bare Ru(0001) versus hydroxylated monoclinic HfO2(-111), with 2.3 terminal OH and 2.3 bridging OH per nm², initial uptake of tricarbonyl(trimethylenemethane)ruthenium with no inhibitor, at 10 Pa precursor / transition-state theory on r²SCAN+rVV10 (no better than guessing on published processes) (remark: this method missed its lab check on sticking probabilities; first steps on ideal surfaces, not a film's selectivity; the limits are for a further step that takes 1 s or no time; this approach missed its lab check on selectivity; uptake on Ru(0001) may be too high) / lower limit of log10 of the uptake rate on Ru(0001) over that on crystalline HfO2 (150 °C): 3.5 / lower limit of log10 of the uptake rate on Ru(0001) over that on crystalline HfO2 (250 °C): 4.0 / lower limit of log10 of the uptake rate on Ru(0001) over that on crystalline HfO2 (350 °C): 4.3 / upper limit of log10 of the uptake rate on Ru(0001) over that on crystalline HfO2 (150 °C): 7.9 / upper limit of log10 of the uptake rate on Ru(0001) over that on crystalline HfO2 (250 °C): 10.0 / upper limit of log10 of the uptake rate on Ru(0001) over that on crystalline HfO2 (350 °C): 9.9